Calculations on Si2H6* dissociation into SiH3SiH2* and H* on Si-terminated NbSi2(10-12) with 6.5 preadsorbed Br atoms per nm² (periodic surface cell of 1.53 square nanometres) with harmonic transition-state theory on optB88-vdW//rev-vdW-DF2 (remark: the same calculation in rev-vdW-DF2 missed its lab check on clean surfaces' barriers; the surface itself rearranges; the layer rearranges into a higher form than its reference, and a lower one may exist; an adsorbed state may be short-lived; the saddle has no imaginary mode on a rigid slab; DFT didn't follow the whole path) yield a common logarithm of the rate constant of the back reaction in s⁻¹ per site, at 300 °C and unit coverages of 4.7.
Calculations on the niobium-fluorine pair (Nb_Hf–F_O) in monoclinic HfO2 (charge +1, spin 1/2, on the O site with 3 Hf at a mean 2.08 Å, about C1 symmetry, nucleus: F with 2 Hf at 2.13 to 2.25 Å and 1 Nb at 2.22 Å, part of the defect, 2.22 Å from the atom with the most spin) with PBEsol on HSE06 geometries yield an atomic spin population (Voronoi partitioning) of 0.038 electrons.
Calculations on palladium replacing titanium in rutile (TiO2) (charge -1, spin 1/2, about D2h symmetry, nucleus: Pd with 6 O at 2.02 to 2.11 Å, part of the defect and with the most spin) with HSE06 (remark: transition-metal guests' couplings missed their lab check; the orbital term is left out, and may be large) yield a b(¹⁰⁵Pd) [A∥ = a + 2b] of -37.6 MHz.
Calculations on MoO2Br2 on CH3-precovered (6.5 nm⁻²) Si-terminated tetragonal MoSi2(112) (periodic surface cell of 1.24 square nanometres) with rev-vdW-DF2 (remark: the surface itself rearranges; the layer rearranges into a higher form than its reference, and a lower one may exist; it may split as it lands; the layer has a lower arrangement that the search missed; may include a further rebuilding of the surface) yield an adsorbate net charge from Bader charge analysis of -3.31 e, a change in work function due to adsorption of 0.64 eV and a largest harmonic frequency of the adsorbed species of 581 cm⁻¹.
With LAK on r2SCAN geometries, we obtain for a Zn atom (bonded to 4 O; 3.35 Å from the defect) at interstitial H (charge -1; as H on metal; nearest metals Zn at 1.7 Å, Ga at 1.8 Å, Ga at 2.7 Å, Zn at 2.8 Å and Zn at 3.0 Å) in amorphous Ga-Zn oxide (Ga:Zn = 1:2) (remark: such values missed their lab check; a learned potential made the glass; usually not the lowest form at this charge; includes a lasting rearrangement of the glass) an electric quadrupole interaction constant C_Q(⁶⁷Zn) of 17.6 MHz.
With LAK on r2SCAN geometries, we obtain for an O atom (bonded to 3 In; 3.89 Å from the defect) at an O vacancy (charge +2; the missing O was bonded to 1 In, 1 Ga and 2 Zn; nearest metals Zn at 2.2 Å, Zn at 2.4 Å, Ga at 2.5 Å, In at 2.6 Å and Ga at 3.5 Å) in InGaZnO4 in the amorphous phase (remark: such values missed their lab check; a learned potential made the glass) a ¹⁷O quadrupole coupling C_Q (eQV_zz/h) of 3.95 MHz.
Calculations on an In atom (neighbours O at 2.18, 2.24, 2.28, 2.34, 2.39 and 2.54 Å; H at 1.82 Å; nearest metal In at 3.26 Å; 1.82 Å from the defect) at an O vacancy with one H 2.3 Å away (charge 0; as H on metal; the missing O was bonded to 3 In; the metals nearest to the vacant site are In at 1.9 Å, In at 2.1 Å, In at 2.2 Å, In at 2.9 Å and In at 3.3 Å) in amorphous In-Zn-O with In:Zn = 5:1 with LAK on r2SCAN geometries (remark: a learned potential made the glass; it may ionize in a larger cell; this form is never the stable one in HSE06) yield a s-orbital spin population in the atom's PAW sphere of 0.007 electrons, a p component of the local spin magnetization in the PAW sphere of 0.007 electrons and an on-site d spin population (PAW sphere) of 0.003 electrons.
With r2SCAN with HSE06 band edges, we obtain for interstitial Mn in zinc-blende AlAs (space group F-43m) (remark: a lower state may be missing; less sure for a partly filled d or f shell) a transition level ε(+/2+) measured from the VBM of 1.33 eV, a transition level ε(+/2+) measured down from the CBM of 0.75 eV, a transition level ε(0/+) measured from the VBM of 1.78 eV and a transition level ε(0/+) measured down from the CBM of 0.31 eV.